First-principles data

Within LAK on r2SCAN geometries, a Zn atom (bonded to 4 O; 3.53 Å from the defect) at interstitial H (charge +1; as a hydroxyl; nearest metals Ga at 2.4 Å, Ga at 2.5 Å, Ga at 2.6 Å, Zn at 2.9 Å and Zn at 3.1 Å) in non-crystalline Ga-Zn oxide of metal composition Ga:Zn = 1:1 (remark: such values missed their lab check; a learned potential made the glass; includes a lasting rearrangement of the glass) is found to have a ⁶⁷Zn C_Q of 22.9 MHz.

Within r2SCAN with semicore states, a Zn atom (bonded to 5 O at 1.96 to 2.23 Å) in InGaZnO4 quenched into the amorphous state at 3 K ps⁻¹ (melt-quench model no. 6, without defects) (remark: such values missed their lab check; a learned potential made the glass) is found to have a ⁶⁷Zn C_Q of -15.7 MHz.

A Zn atom (bonded to 4 O; 3.76 Å from the defect) at interstitial H (charge -1; as H on metal; nearest metals Zn at 1.9 Å, In at 2.0 Å, Zn at 2.1 Å, Zn at 2.8 Å and In at 3.3 Å) in non-crystalline In-Zn oxide of metal composition In:Zn = 2:1 was studied in LAK on r2SCAN geometries (remark: such values missed their lab check; a learned potential made the glass; usually not the lowest form at this charge), where its ⁶⁷Zn C_Q equals 13.1 MHz.

Within LAK on r2SCAN geometries, a Zn atom (bonded to 4 O; 3.08 Å from the defect) at interstitial H (charge +1; as a hydroxyl; nearest metals Zn at 2.2 Å, Zn at 2.4 Å, Zn at 2.5 Å, Zn at 2.6 Å and Zn at 3.0 Å) in amorphous In-Zn oxide (In:Zn = 1:5) (remark: such values missed their lab check; a learned potential made the glass; includes a lasting rearrangement of the glass) is found to have a ⁶⁷Zn C_Q of 23.5 MHz.

Within HSE06 on r2SCAN geometries, a Zn atom (bonded to 4 O; 3.31 Å from the defect) at interstitial H (charge -1; as H on metal; nearest metals Zn at 1.6 Å, In at 1.8 Å, Zn at 2.3 Å, Zn at 3.3 Å and In at 3.4 Å) in amorphous In-Zn oxide (In:Zn = 1:2) (remark: such values missed their lab check; a learned potential made the glass; usually not the lowest form at this charge) is found to have a ⁶⁷Zn C_Q of 17.4 MHz.

Within LAK on r2SCAN geometries, a Zn atom (neighbours O at 2.00, 2.01, 2.02 and 2.16 Å; H at 1.77 Å; nearest metal Zn at 2.92 Å; 1.77 Å from the defect) at interstitial H (charge -1; as H on metal; nearest metals Zn at 1.8 Å, Zn at 1.8 Å, Zn at 2.6 Å, Zn at 2.8 Å and Zn at 2.8 Å) in amorphous Ga-Zn oxide (Ga:Zn = 1:5) (remark: such values missed their lab check; a learned potential made the glass; usually not the lowest form at this charge) is found to have a ⁶⁷Zn C_Q of -4.3 MHz and a quadrupolar asymmetry of 0.53.

A Zn atom (bonded to 3 O; to 4 O without the defect; 1.89 Å from the defect) at an O vacancy (charge 0; the missing O was bonded to 3 In and 1 Zn; nearest metals Zn at 1.9 Å, In at 1.9 Å, In at 2.1 Å, In at 2.3 Å and Ga at 3.3 Å) in a-InGaZnO (In:Ga:Zn = 2:1:3) was studied in r2SCAN (remark: such values missed their lab check; a learned potential made the glass), where its ⁶⁷Zn C_Q equals 20.5 MHz and its quadrupolar asymmetry equals 0.72.

Within r2SCAN, a Zn atom (bonded to 5 O; to 4 O without the defect; 2.72 Å from the defect) at an O vacancy holding two H (charge 0; as two H on metals; the missing O was bonded to 2 In and 1 Zn; nearest metals Zn at 2.0 Å, In at 2.2 Å, In at 2.5 Å, Zn at 2.7 Å and In at 3.5 Å) in amorphous In-Zn oxide (In:Zn = 5:1) (remark: such values missed their lab check; a learned potential made the glass; includes a lasting rearrangement of the glass) is found to have a ⁶⁷Zn C_Q of -17.2 MHz and a quadrupolar asymmetry of 0.38.

Within LAK on r2SCAN geometries, a Zn atom (bonded to 4 O; 3.22 Å from the defect) at interstitial H (charge +1; as a hydroxyl; nearest metals In at 2.4 Å, In at 2.4 Å, Ga at 2.4 Å, Zn at 2.6 Å and Zn at 3.2 Å) in a-InGaZnO (In:Ga:Zn = 3:1:2) (remark: such values missed their lab check; a learned potential made the glass) is found to have a ⁶⁷Zn C_Q of -22.2 MHz.

A Zn atom (bonded to 4 O; 3.42 Å from the defect) at an O vacancy holding one H (charge +1; as H on metal; the missing O was bonded to 1 In and 2 Zn; nearest metals Zn at 1.7 Å, Zn at 1.7 Å, Zn at 2.8 Å, In at 3.0 Å and In at 3.3 Å) in amorphous In-Ga-Zn oxide (In:Ga:Zn = 1:1:4) was studied in LAK on r2SCAN geometries (remark: such values missed their lab check; a learned potential made the glass; includes a lasting rearrangement of the glass), where its ⁶⁷Zn C_Q equals 16.8 MHz.

A Zn atom (bonded to 5 O; 3.91 Å from the defect) at an O vacancy (charge 0; the missing O was bonded to 2 Ga and 1 Zn; nearest metals Zn at 1.5 Å, Ga at 1.8 Å, Ga at 2.1 Å, Zn at 3.1 Å and Zn at 3.3 Å) in amorphous In-Ga-Zn oxide (In:Ga:Zn = 1:1:2) was studied in HSE06 on r2SCAN geometries (remark: such values missed their lab check; a learned potential made the glass; includes a lasting rearrangement of the glass; the sign means little, as η is near 1), where its ⁶⁷Zn C_Q equals 28.6 MHz.

Within HSE06 on r2SCAN geometries, a Zn atom (neighbours O at 1.87, 1.93 and 2.15 Å; H at 1.54 Å; nearest metal Zn at 2.83 Å; 1.54 Å from the defect) at an O vacancy with one H 3.6 Å away (charge -1; as H on metal; the missing O was bonded to 1 In and 3 Zn; the metals nearest to the vacant site are In at 2.0 Å, Zn at 2.1 Å, In at 2.4 Å, In at 2.6 Å and Zn at 3.1 Å) in non-crystalline In-Zn oxide of metal composition In:Zn = 1:1 (remark: such values missed their lab check; a learned potential made the glass; it may ionize in a larger cell; metals trap two of the electrons, and in HSE06 such forms are almost never as stable as charge +1) is found to have a ⁶⁷Zn C_Q of 37.3 MHz and a quadrupolar asymmetry of 0.62.

Within LAK on r2SCAN geometries, a Zn atom (bonded to 4 O at 1.97 to 2.02 Å) in non-crystalline Ga-Zn oxide of metal composition Ga:Zn = 2:1 (melt-quench model no. 6, without defects) (remark: such values missed their lab check; a learned potential made the glass; the sign means little, as η is near 1) is found to have a ⁶⁷Zn C_Q of -5.8 MHz.

Within LAK on r2SCAN geometries, a Zn atom (bonded to 5 O at 1.96 to 2.16 Å) in non-crystalline In-Zn oxide of metal composition In:Zn = 1:3 (melt-quench model no. 6, without defects) (remark: such values missed their lab check; a learned potential made the glass) is found to have a ⁶⁷Zn C_Q of 26.0 MHz.

A Zn atom (neighbours O at 1.93, 1.95 and 1.99 Å; H at 1.65 Å; nearest metal Zn at 2.73 Å; 1.65 Å from the defect) at an O vacancy holding one H (charge -1; as H on metal; the missing O was bonded to 2 In and 2 Zn; nearest metals In at 2.0 Å, Zn at 2.0 Å, In at 2.1 Å, Zn at 2.3 Å and Ga at 3.4 Å) in a-InGaZnO (In:Ga:Zn = 2:1:2) was studied in r2SCAN (remark: such values missed their lab check; a learned potential made the glass; it may ionize in a larger cell; metals trap two of the electrons, and in HSE06 such forms are almost never as stable as charge +1), where its ⁶⁷Zn C_Q equals 13.9 MHz and its quadrupolar asymmetry equals 0.72.

Within HSE06 on r2SCAN geometries, a Zn atom (bonded to 4 O; 3.20 Å from the defect) at interstitial H (charge +1; as a hydroxyl; nearest metals Zn at 2.4 Å, Ga at 2.6 Å, Zn at 2.6 Å, Zn at 2.7 Å and In at 2.8 Å) in amorphous In-Ga-Zn oxide (In:Ga:Zn = 5:1:6) (remark: such values missed their lab check; a learned potential made the glass) is found to have a ⁶⁷Zn C_Q of 12.9 MHz.

Within r2SCAN, a Zn atom (bonded to 4 O; 3.49 Å from the defect) at an O vacancy (charge 0; the missing O was bonded to 1 In and 2 Ga; nearest metals In at 1.3 Å, Ga at 1.8 Å, Ga at 2.4 Å, In at 3.3 Å and Zn at 3.5 Å) in a-InGaZnO (In:Ga:Zn = 2:3:1) (remark: such values missed their lab check; a learned potential made the glass) is found to have a ⁶⁷Zn C_Q of 15.9 MHz and a quadrupolar asymmetry of 0.60.

A Zn atom (bonded to 5 O; 3.64 Å from the defect) at an O vacancy with one H 3.9 Å away (charge -1; as H on metal; the missing O was bonded to 1 In and 2 Ga; the metals nearest to the vacant site are In at 1.4 Å, Ga at 1.7 Å, Zn at 2.2 Å, Ga at 2.8 Å and Zn at 3.6 Å) in a-InGaZnO (In:Ga:Zn = 1:2:1) was studied in LAK on r2SCAN geometries (remark: such values missed their lab check; a learned potential made the glass; metals trap two of the electrons, and in HSE06 such forms are almost never as stable as charge +1), where its ⁶⁷Zn C_Q equals -23.7 MHz.

A Zn atom (with a share of the trapped electrons; neighbours O at 1.96, 1.99 and 2.04 Å; nearest metal Ga at 2.39 Å; 4.61 Å from the defect) at an O vacancy holding one H (charge -1; as H on metal; the missing O was bonded to 1 In, 1 Ga and 2 Zn; nearest metals Zn at 1.9 Å, Zn at 2.0 Å, Ga at 2.2 Å, In at 2.2 Å and Ga at 3.4 Å) in a-InGaZnO (In:Ga:Zn = 1:4:1) was studied in r2SCAN (remark: such values missed their lab check; a learned potential made the glass; metals trap two of the electrons, and in HSE06 such forms are almost never as stable as charge +1; includes a lasting rearrangement of the glass), where its ⁶⁷Zn C_Q equals 12.1 MHz and its quadrupolar asymmetry equals 0.39.

A Zn atom (bonded to 4 O; 3.75 Å from the defect) at an O vacancy (charge 0; the missing O was bonded to 1 In and 2 Ga; nearest metals In at 1.4 Å, Ga at 1.8 Å, Ga at 2.3 Å, In at 3.5 Å and In at 3.5 Å) in a-InGaZnO (In:Ga:Zn = 3:1:1) was studied in LAK on r2SCAN geometries (remark: such values missed their lab check; a learned potential made the glass; it may ionize in a larger cell), where its ⁶⁷Zn C_Q equals 20.7 MHz.

A Zn atom (bonded to 5 O; 3.45 Å from the defect) at an O vacancy (charge 0; the missing O was bonded to 2 In and 2 Zn; nearest metals Zn at 1.5 Å, In at 1.9 Å, In at 2.0 Å, Zn at 2.9 Å and Zn at 3.5 Å) in amorphous In-Ga-Zn oxide (In:Ga:Zn = 5:1:3) was studied in r2SCAN (remark: such values missed their lab check; a learned potential made the glass; the structure isn't a minimum in HSE06), where its ⁶⁷Zn C_Q equals -11.8 MHz and its quadrupolar asymmetry equals 0.46.

A Zn atom (with a share of the trapped electrons; neighbours O at 1.99, 1.99 and 2.02 Å; nearest metal Zn at 2.43 Å; 1.76 Å from the defect) at an O vacancy holding one H (charge -1; as H on metal; the missing O was bonded to 4 Zn; nearest metals Zn at 1.8 Å, Zn at 1.8 Å, Zn at 2.0 Å, Zn at 2.2 Å and Ga at 3.1 Å) in amorphous Ga-Zn oxide (Ga:Zn = 1:2) was studied in LAK on r2SCAN geometries (remark: such values missed their lab check; a learned potential made the glass; it may ionize in a larger cell; metals trap two of the electrons, and in HSE06 such forms are almost never as stable as charge +1), where its ⁶⁷Zn C_Q equals 12.4 MHz and its quadrupolar asymmetry equals 0.22.

A Zn atom (bonded to 4 O; 4.00 Å from the defect) at an O vacancy (charge 0; the missing O was bonded to 4 In; nearest metals In at 1.8 Å, In at 2.1 Å, In at 2.2 Å, In at 2.8 Å and In at 3.5 Å) in a-InGaZnO (In:Ga:Zn = 4:1:1) was studied in HSE06 on r2SCAN geometries (remark: such values missed their lab check; a learned potential made the glass; includes a lasting rearrangement of the glass), where its ⁶⁷Zn C_Q equals -22.8 MHz.

A Zn atom (bonded to 4 O at 1.92 to 2.02 Å) in amorphous In-Ga-Zn oxide (In:Ga:Zn = 1:3:6) (defect-free, quenched sample 5) was studied in LAK on r2SCAN geometries (remark: such values missed their lab check; a learned potential made the glass), where its ⁶⁷Zn C_Q equals 24.1 MHz.